DFT results

BPSG with an atomic ratio B:P:Si = 3:2:14 (modeled as Si28B6P4O75), reaction B-O + H2O → B-OH + H-O of one molecule with one B-O bond, at one 1.37 Å bond of the attacked BO3 unit, selected for low transition-state energy, the leaving O bridging 1 B and 1 Si at an angle of 123° / rev-vdW-DF2 on r2SCAN+rVV10 geometries (remark: not checked against measurements; the glass is a bond-switching model) / reactant complex energy with respect to the isolated molecule and the empty glass -0.54 eV
Si27C18O45H54 model of organosilicate glass (SiCOH) with a methyl-to-silicon ratio of 2:3, reaction Si-CH3 + HBr → Si-Br + CH4 of one molecule with one Si-CH3 bond, one bond chosen as representative, 1.83 Å long, coordination 3 O + 1 C at the attacked Si and 3 H + 1 Si at the leaving C, angles to the bond at that C 109°, 110°, 113° / r2SCAN on r2SCAN+rVV10 geometries (remark: not checked against measurements; the glass is a bond-switching model) / reactant complex energy with respect to the isolated molecule and the empty glass -0.20 eV
amorphous SiC:H dielectric whose H atomic fraction is 42% (represented by Si40C44H60), reaction Si-H + HF → Si-F + H2 of one molecule with one Si-H bond, at one 1.49 Å bond selected for a low transition-state energy, attacked Si coordinated by H (1.49 Å) and three C (1.85, 1.93 and 1.97 Å), leaving H by 1 Si / PBE0-D3(BJ) on r2SCAN+rVV10 geometries (remark: not checked against measurements; the glass is a bond-switching model) / reactant complex energy with respect to the isolated molecule and the empty glass -0.25 eV
amorphous hydrogenated silicon carbonitride (a-SiCN:H) containing 39 at.% hydrogen (Si36N22C28H54 model), reaction Si-C + HBr → Si-Br + H-C of one molecule with one Si-C bond, at one 1.89 Å bond picked for a low transition state, with the attacked Si bonded to 1 H, 2 N and 1 C, and the leaving C to 1 H and 3 Si at angles of 99°, 112° and 124° to the bond / rev-vdW-DF2 on r2SCAN+rVV10 geometries (remark: not checked against measurements; the glass is a bond-switching model) / reactant complex energy with respect to the isolated molecule and the empty glass -0.50 eV
low-density amorphous SiO2, reaction Si-O + HF → Si-F + H-O of one molecule with one Si-O bond, single 1.62 Å bond picked for low TS energy, attacked Si 4-fold coordinated by O, leaving O 2-fold coordinated by Si, bond angle at that O 129° / PBE0-D3(BJ) on r2SCAN+rVV10 geometries (remark: not checked against measurements; the glass is a bond-switching model) / reactant complex energy with respect to the isolated molecule and the empty glass -0.32 eV
CH2-bridged OSG (SiCOH) with CH2 at 25% of the bridging sites (modeled as Si32C16O48H32), reaction Si-C + HF → Si-F + H-C of one molecule with one Si-C bond, one bond chosen as representative, 1.85 Å long, coordination 2 O + 2 C at the attacked Si and 2 H + 2 Si at the leaving C, angles to the bond at that C 105°, 109°, 118° / r2SCAN on r2SCAN+rVV10 geometries (remark: not checked against measurements; the glass is a bond-switching model) / reactant complex energy with respect to the isolated molecule and the empty glass -0.41 eV
methyl-terminated OSG (SiCOH) with Me/Si = 1.0 (Si22C22O33H66 cell), reaction Si-CH3 + HF → Si-F + CH4 of one molecule with one Si-CH3 bond, one bond chosen as representative, 1.84 Å long, coordination 3 O + 1 C at the attacked Si and 3 H + 1 Si at the leaving C, angles to the bond at that C 110°, 111°, 113° / PBE0-D3(BJ) on r2SCAN+rVV10 geometries (remark: not checked against measurements; the glass is a bond-switching model) / reactant complex energy with respect to the isolated molecule and the empty glass -0.46 eV
a-SiOCN containing 11 at.% H (Si40O40N18C10H14 cell), reaction Si-O + H2O → Si-OH + H-O of one molecule with one Si-O bond, one representative bond, r = 1.63 Å, attacked atom Si (neighbors O ×2, N ×1, C ×1), leaving atom O (neighbors Si ×2, bond angle 126°) / r2SCAN on r2SCAN+rVV10 geometries (remark: not checked against measurements; the glass is a bond-switching model) / reactant complex energy with respect to the isolated molecule and the empty glass -0.59 eV
amorphous SiO2 with one OH group to six Si (modelled as Si36O75H6), reaction Si-O + HF → Si-F + H-O of one molecule with one Si-O bond, at one 1.62 Å bond picked as typical, with the attacked Si bonded to 4 O, and the leaving O to 2 Si at an angle of 131° to the bond / r2SCAN on r2SCAN+rVV10 geometries (remark: not checked against measurements; the glass is a bond-switching model) / reactant complex energy with respect to the isolated molecule and the empty glass 0.33 eV
a-SiBCN containing 8 at.% H (Si28B24N54C8H10 cell), reaction B-C + H2O → B-OH + H-C of one molecule with one B-C bond, one 1.59 Å B-C bond singled out for a low TS, attacked B center bearing 2 N and 1 C, outgoing C attached to 3 B and 1 Si with its other bonds 99°, 116° and 126° from the one that breaks / rev-vdW-DF2 on r2SCAN+rVV10 geometries (remark: not checked against measurements; the glass is a bond-switching model; this glass's gap and easiest reactions may be those of defects) / reactant complex energy with respect to the isolated molecule and the empty glass -1.05 eV
BSG oxide with a 4:15 B-to-Si atomic ratio (simulation cell Si30B8O72), reaction Si-O + H2O → Si-OH + H-O of one molecule with one Si-O bond, single 1.62 Å bond picked for low TS energy, attacked Si 4-fold coordinated by O, leaving O 2-fold coordinated by Si, bond angle at that O 149° / PBE0-D3(BJ) on r2SCAN+rVV10 geometries (remark: not checked against measurements; the glass is a bond-switching model) / reactant complex energy with respect to the isolated molecule and the empty glass -0.09 eV
a-SiN:H with 20 at.% H (Si44N62H26 model), reaction Si-H + H2 → Si-H + H2 of one molecule with one Si-H bond, for a single site chosen for its low-energy product, bond length 1.47 Å, the Si under attack bound to 1 H and 3 N and the departing H to 1 Si / r2SCAN on r2SCAN+rVV10 geometries (remark: not checked against measurements; the glass is a bond-switching model) / reactant complex energy with respect to the isolated molecule and the empty glass -0.06 eV